Task: estimate the PBE+D3(BJ) result for ordered Na0.5Li0.5H in P4/mmm, no. 123.
Answer: CBM effective mass 0.46 m0

Q: What does r²SCAN give for Sr3HfTiO7 in I4mm, no. 107?
A: The CBM effective mass is 0.72 m0.

Q: What does r²SCAN give for ScAlNb2O8 in C222, no. 21 (+3.6% (010) biaxial strain, out-of-plane dimension fixed) (remark: doubtful)?
A: The CBM effective mass is 0.56 m0.

Task: estimate the GLLB-SC result for a sheet of Hf3TiSe8 (+0.5% uniaxial strain in its plane, at right angles to a shortest lattice vector).
Answer: CBM effective mass 0.48 m0

Task: estimate the LAK result for ordered Ge1.5Si1.5N4 in C2, no. 5 ((010) plane strained biaxially by +2%).
Answer: CBM effective mass 0.34 m0

Task: estimate the GGA-PBEsol result for Ba2TiSnO6 in P4/mmm, no. 123 (uniaxial strain ∥ [100]: +3%, transverse dimensions constant).
Answer: CBM effective mass 0.38 m0

Q: What does PBE+D3(BJ) give for Al8Te2Se5S in Pm (+1.5% uniaxial strain along [100])?
A: The CBM effective mass is 0.45 m0.

Q: What does PBE+D3(BJ) give for BeZnSeTe in P3m1, no. 156?
A: The CBM effective mass is 0.16 m0.

Q: What does GGA-PBE give for Cs4HFBr2 in Cmmm?
A: The CBM effective mass is 0.76 m0.

Q: What does r2SCAN+rVV10 give for 1T-HfSe2 in P-3m1, no. 164 (under +1.2% shear between [11-20] and [0001]) (remark: doubtful)?
A: The CBM effective mass is 0.44 m0.

Q: What does GGA-PBEsol give for ordered GaAs0.75P0.25 in Cm, no. 8 ((001) plane strained biaxially by -1%)?
A: The CBM effective mass is 0.12 m0.
Experiment gives GaAs0.75P0.25 (alloy, F-43m) an electron mass of 0.15 m_e (5.7e+18 carriers per cm³, 300 K, n-type, reflectivity and Faraday rotation).

Task: estimate the GGA-PBEsol result for Al3PAs2 in Imm2 (remark: doubtful).
Answer: CBM effective mass 0.31 m0

Task: estimate the GGA-PBEsol result for InGa4ScN6 in Cm, no. 8 (in the InGa4AlN6 lattice).
Answer: CBM effective mass 0.20 m0

Task: estimate the GGA-PBE result for HfZrTi2O8 in C222, no. 21 ((100) plane strained biaxially by -2%) (remark: doubtful).
Answer: CBM effective mass 0.77 m0

Task: estimate the r²SCAN result for Cu4In3GaO8 in P2/m, no. 10.
Answer: CBM effective mass 0.48 m0

Q: What does GGA-PBE give for ZrSi2N4 in Pm, no. 6 (under uniaxial strain of -1.2% in the [010] direction) (remark: doubtful: the k-points may have missed a band edge, or a crossing of bands)?
A: The CBM effective mass is 1.12 m0.